DFT results

KAlC2O6 [R-3], N substituting for O, 16.7% N by TASK => total spin moment per cell 0.999 μ_B, maximum spin magnetic moment on a single atom 0.658 μ_B
hexagonal perovskite Ba$_5$Nb$_4$O$_{15}$, Nb-site Co ($\mathrm{Co_{Nb}}$) (3-fold site), 1 in 4 by DFT-LDA => total spin moment per cell 2 μ_B, maximum spin magnetic moment on a single atom 1.135 μ_B
cubic GaN, Ga-site Rh ($\mathrm{Rh_{Ga}}$), 1 in 16 by DFT (r2SCAN) => total spin moment per cell 2 μ_B, maximum spin magnetic moment on a single atom 1.094 μ_B
diamond-cubic Ge, substitutional vanadium dopant, 1 in 54 by r2SCAN+D3(BJ)-ATM (remark: doubtful: the moment doesn't fit the electron count, so bands are partly filled on this k-mesh) => total spin moment per cell 2.778 μ_B, maximum spin magnetic moment on a single atom 2.056 μ_B
hexagonal Al$_3$NP$_2$ [P6$_3$mc], neutral Al vacancy ($\mathrm{V_{Al}}$) (next to 1 N), 48-atom cell by DFT (PBEsol) (remark: doubtful) => total spin moment per cell 0.324 μ_B, maximum spin magnetic moment on a single atom 0.079 μ_B
rhombohedral Mg$_2$Zn$_5$S$_6$Se [R3m], Zn-site Cu ($\mathrm{Cu_{Zn}}$) (site 5 of 5), 1 in 15 by DFT (r2SCAN) (remark: doubtful: the moment doesn't fit the electron count, so bands are partly filled on this k-mesh) => total spin moment per cell 0.745 μ_B, maximum spin magnetic moment on a single atom 0.277 μ_B
delafossite CuAlO2 [R-3m], Ni substituting for Al, 1 in 7 by DFT (r2SCAN) => total spin moment per cell 1 μ_B, maximum spin magnetic moment on a single atom 1.488 μ_B
tetragonal TaVO$_5$ [P4/nmm], vanadium-site Ge ($\mathrm{Ge_{V}}$), 1 in 4 by DFT (r2SCAN) => total spin moment per cell 0.996 μ_B, maximum spin magnetic moment on a single atom 0.086 μ_B
trigonal Ba$_2$H$_2$O$_2$ClI [P3m1], Cl-site S ($\mathrm{S_{Cl}}$), 1 in 4 by DFT (r2SCAN) => total spin moment per cell 0.996 μ_B, maximum spin magnetic moment on a single atom 0.424 μ_B
Ir3Co5 [I4/mmm], Cu substituting for Co (next to 8 Co and 4 Ir), 1 in 20 by DFT (r2SCAN) (remark: doubtful: two programs disagree under PBEsol) => total spin moment per cell 47.25 μ_B
tetragonal NaLiBa$_2$H$_6$ [P4/mmm], Na-site Mg ($\mathrm{Mg_{Na}}$), 1 in 4 by r2SCAN+D3(BJ) (remark: doubtful) => total spin moment per cell 0.244 μ_B, maximum spin magnetic moment on a single atom 0.005 μ_B
B3 AlAs, Al-site Li ($\mathrm{Li_{Al}}$), 1 in 16 by DFT-LDA (remark: doubtful: the moment doesn't fit the electron count, so bands are partly filled on this k-mesh) => total spin moment per cell 0.886 μ_B, maximum spin magnetic moment on a single atom 0.062 μ_B
tetragonal Sr$_2$MnS$_2$F$_2$ [P-4m2], Mn-site Fe ($\mathrm{Fe_{Mn}}$), 1 in 4 by EV93 => total spin moment per cell 0.999 μ_B, maximum spin magnetic moment on a single atom 4.134 μ_B
post-perovskite MgGeO$_3$ [Cmcm], Ge-site vanadium, 1 in 6 by DFT (PBEsol) => total spin moment per cell 1 μ_B, maximum spin magnetic moment on a single atom 0.805 μ_B
monoclinic Ca$_5$Ga$_2$N$_4$ [P2$_1$/c], Ca-site Sc ($\mathrm{Sc_{Ca}}$) (site 3 of 3), 1 in 20 by vdW-DF2 (remark: doubtful: the run may have ended in a false, metastable or unconverged electronic or spin state) => total spin moment per cell 0.453 μ_B
W2S2SeTe [P3m1], neutral S vacancy (site 3 of 4), 36-atom cell by r2SCAN+rVV10 => total spin moment per cell 0.089 μ_B, maximum spin magnetic moment on a single atom 0.019 μ_B
orthorhombic RuCuO$_4$ [Pnc2], Ru-site Ti ($\mathrm{Ti_{Ru}}$), 1 in 4 by hybrid DFT (HSE06) (remark: doubtful: the cells may be in different spin or electronic states, so their differences needn't come from the stated change) => total spin moment per cell 2 μ_B
rocksalt NaH, neutral H vacancy ($\mathrm{V_{H}}$), 54-atom cell by AM05 => total spin moment per cell 1 μ_B, maximum spin magnetic moment on a single atom 0.122 μ_B
rhombohedral CoB$_2$SnO$_6$ [R-3], O-site P ($\mathrm{P_{O}}$), 1 in 18 by DFT (PBEsol) => total spin moment per cell 8 μ_B, maximum spin magnetic moment on a single atom 2.580 μ_B
2H-WTe$_2$, W-site Al ($\mathrm{Al_{W}}$), 1 in 8 by DFT (PBEsol) (remark: doubtful: the moment doesn't fit the electron count, so bands are partly filled on this k-mesh) => total spin moment per cell 0.715 μ_B, maximum spin magnetic moment on a single atom 0.188 μ_B
hexagonal BaAl$_2$O$_4$ [P6$_3$22], Al-site Pb ($\mathrm{Pb_{Al}}$), 25% Pb by DFT (PBEsol) (remark: doubtful: the moment doesn't fit the electron count, so bands are partly filled on this k-mesh) => total spin moment per cell 0.611 μ_B, maximum spin magnetic moment on a single atom 0.138 μ_B
orthorhombic Y$_3$NbO$_7$ [C222$_1$], neutral Y vacancy ($\mathrm{V_{Y}}$) (7-fold site), 44-atom cell by WC => total spin moment per cell 3 μ_B, maximum spin magnetic moment on a single atom 0.707 μ_B
tetragonal AgInS$_2$, In-site Zr ($\mathrm{Zr_{In}}$), 25% Zr by DFT-LDA (remark: doubtful: the moment doesn't fit the electron count, so bands are partly filled on this k-mesh) => total spin moment per cell 0.512 μ_B, maximum spin magnetic moment on a single atom 0.324 μ_B
triclinic In$_7$GaSe$_4$S$_4$ [P1], Se-site Br ($\mathrm{Br_{Se}}$) (site 1 of 4), 1 in 8 by rVV10 (remark: doubtful: the moment doesn't fit the electron count, so bands are partly filled on this k-mesh) => total spin moment per cell 0.556 μ_B, maximum spin magnetic moment on a single atom 0.066 μ_B